First-principles data

dissociative attachment of a free electron to ClO<sub>2</sub>F (gas phase, products ClO<sub>2</sub>⁻ and F) by ωB97M-V//ωB97X-D3(BJ) (remark: not checked against measurements) → 0 K thermochemical threshold energy 0.01 eV
gas-phase dissociative ionization e⁻ + Sc(vinyl)Cl2 → ScCl2 + C2H3⁺ + 2 e⁻ by ωB97M-V//ωB97X-D3(BJ) (remark: not checked against measurements; unsure, as CCSD(T) disagrees) → 0 K thermochemical threshold energy 11.96 eV